Calculated properties

At the r2SCAN level, rhombohedral ordered Ta0.2Nb0.8C (space group R-3m) (at the lattice parameters of TaNb4N5) shows a density of states within about 0.2 eV of the Fermi energy of 0.354 states/eV per atom.

At the LAK level, L12 AuCu3 (space group Pm-3m) (+2.25% shear strain between [110] and [001]) shows a density of states within about 0.2 eV of the Fermi energy of 0.269 states/eV per atom and an avg. Fermi velocity v_F of 9.190 10⁵ m/s.

According to LDA, trigonal Ge2In2Te5 (space group P-3m1) (remark: doubtful) has a density of states within about 0.2 eV of the Fermi energy of 0.223 states/eV per atom.

At the rev-vdW-DF2 level, cubic InCu2Ag (space group F-43m) shows a density of states within about 0.2 eV of the Fermi energy of 0.273 states/eV per atom and an avg. Fermi velocity v_F of 12.78 10⁵ m/s.

According to LDA, cubic copper (space group Fm-3m) has a density of states within about 0.2 eV of the Fermi energy of 0.279 states/eV per atom, an avg. Fermi velocity v_F of 11.47 10⁵ m/s, a Hill-averaged shear modulus G_H of 71.37 GPa, a Hill-averaged Young's modulus of 191.6 GPa, a single-crystal elastic constant C11 of 248.7 GPa and a single-crystal elastic constant C12 of 179.6 GPa. In the lab, Cu (Fm-3m) shows a shear modulus of 44 GPa (fcc), a Young's modulus of 129.8 GPa (298 K, OFHC grade), a C11 of 169 GPa (cubic, 298 K) and a C12 of 124.9 GPa (fcc).

According to PBE, tetragonal Fe3Co (space group P4/mmm) (biaxial ε_∥ = +0.75%, (001) plane) has a density of states within about 0.2 eV of the Fermi energy of 0.628 states/eV per atom, an avg. Fermi velocity v_F of 3.179 10⁵ m/s, a spin polarization around the Fermi energy of 4.09 % and a largest local spin magnetic moment μ_spin of 2.596 Bohr magnetons.

According to PBEsol, CuAu-type BiNa has a density of states within about 0.2 eV of the Fermi energy of 0.358 states/eV per atom and an avg. Fermi velocity v_F of 10.59 10⁵ m/s.

According to LDA, rock-salt HfN (space group Fm-3m) has a density of states within about 0.2 eV of the Fermi energy of 0.296 states/eV per atom and an avg. Fermi velocity v_F of 11.11 10⁵ m/s.

According to r2SCAN, an ultrathin sheet of niobium diselenide has a density of states within about 0.2 eV of the Fermi energy of 0.894 states/eV per atom.

According to r2SCAN, cubic KSe4Cl (space group F-43m) (under 4.5 GPa) has a density of states within about 0.2 eV of the Fermi energy of 1.031 states/eV per atom.

According to PBEsol, rhombohedral ordered HgTe0.5S0.5 (space group R-3m) has a density of states within about 0.2 eV of the Fermi energy of 0.527 states/eV per atom and an avg. Fermi velocity v_F of 6.064 10⁵ m/s.

At the PBE level, NbSiAs (space group P4/nmm) shows a density of states within about 0.2 eV of the Fermi energy of 0.211 states/eV per atom.

According to LDA, PbGePAs (space group R3m) has a density of states within about 0.2 eV of the Fermi energy of 0.327 states/eV per atom and an avg. Fermi velocity v_F of 9.086 10⁵ m/s.

At the PBEsol level, RuCo (space group Pm-3m) shows a density of states within about 0.2 eV of the Fermi energy of 1.741 states/eV per atom, an avg. Fermi velocity v_F of 3.118 10⁵ m/s, a spin polarization around the Fermi energy of -50.56 %, a largest local spin magnetic moment μ_spin of 1.419 Bohr magnetons and an E − E(P3m1) of 242.5 meV atom⁻¹.

According to PBE+D3(BJ), orthorhombic Ag2H2PCl (space group Amm2) (under 3 GPa) has a density of states within about 0.2 eV of the Fermi energy of 0.068 states/eV per atom.

At the r2SCAN level, monoclinic ordered Ta0.5Nb0.5N (space group C2/m) (strained +1.5% in shear between [001] and [010]) shows a density of states within about 0.2 eV of the Fermi energy of 0.300 states/eV per atom, a strain energy of 1.210 meV atom⁻¹ and a tangential stress of 2.377 GPa.

At the PBE+D3(BJ) level, trigonal GaIn2Se2S2 (space group P3m1) (under 2 GPa) shows a density of states within about 0.2 eV of the Fermi energy of 0.447 states/eV per atom.

According to PBE, trigonal MoWTaP3 (space group P3m1) (uniaxial [0001] strain of +4.5%) (remark: doubtful: the k-mesh, or the interpolation on it, may be too coarse) has a density of states within about 0.2 eV of the Fermi energy of 0.424 states/eV per atom.

At the PBEsol level, rhombohedral CoRuSi4 (space group R-3m) (under 1.5 GPa) shows a density of states within about 0.2 eV of the Fermi energy of 0.355 states/eV per atom.

At the r2SCAN level, TaNbC2 (space group P-6m2) shows a density of states within about 0.2 eV of the Fermi energy of 0.424 states/eV per atom and an avg. Fermi velocity v_F of 6.247 10⁵ m/s.

According to PBEsol, rhombohedral Hf4CN3 (space group R-3m) has a density of states within about 0.2 eV of the Fermi energy of 0.267 states/eV per atom and a total energy with respect to the C2/m structure (form 1) of 13.50 meV atom⁻¹.

At the PBEsol level, trigonal NiIr2Mo2Si4 (space group P3m1) (at the lattice parameters of Mo2Co2NiSi4) shows a density of states within about 0.2 eV of the Fermi energy of 0.449 states/eV per atom.

At the r2SCAN+rVV10 level, rhombohedral GePb4C5 (space group R3m) shows a density of states within about 0.2 eV of the Fermi energy of 0.271 states/eV per atom.

At the PBE level, rhombohedral Cu5Ir (space group R-3m) (under 1.5 GPa) shows a density of states within about 0.2 eV of the Fermi energy of 0.579 states/eV per atom.

At the SCAN level, tetragonal ordered Sn0.5Ge0.5 (space group I-4m2) (uniaxial [110] strain of +2.4%) shows a density of states within about 0.2 eV of the Fermi energy of 0.453 states/eV per atom and an avg. Fermi velocity v_F of 12.56 10⁵ m/s.

At the r2SCAN level, ThSn3 (space group Pm-3m) (on the lattice of ThRh3) (remark: doubtful) shows a density of states within about 0.2 eV of the Fermi energy of 0.580 states/eV per atom and an avg. Fermi velocity v_F of 6.526 10⁵ m/s.

According to r2SCAN, cubic CdAuLu6 (space group Pm-3) (under 4 GPa) has a density of states within about 0.2 eV of the Fermi energy of 0.862 states/eV per atom.

According to PBEsol, orthorhombic AgW4 (space group Fmmm) (biaxial ε_∥ = +2.4%, (001) plane) has a density of states within about 0.2 eV of the Fermi energy of 0.583 states/eV per atom.

According to r2SCAN, LiAc4HgGe2 (space group R-3m) (+2% uniaxial strain along [0001]) has a density of states within about 0.2 eV of the Fermi energy of 0.859 states/eV per atom.

At the TPSS level, rocksalt zirconium nitride (space group Fm-3m) (under 2 GPa) shows a density of states within about 0.2 eV of the Fermi energy of 0.333 states/eV per atom and an avg. Fermi velocity v_F of 10.20 10⁵ m/s.

At the PBE level, orthorhombic Ti2ZrN3 (space group Immm) (biaxial ε_∥ = -1%, (001) plane) shows a density of states within about 0.2 eV of the Fermi energy of 0.424 states/eV per atom, a strain energy of 3.695 meV atom⁻¹ and an avg. in-plane stress (+ = tension) of -5.491 GPa.

At the PBE level, trigonal MoTiSSe3 (space group P3m1) (at the lattice parameters of TaMoSSe3) (remark: doubtful) shows a density of states within about 0.2 eV of the Fermi energy of 0.167 states/eV per atom.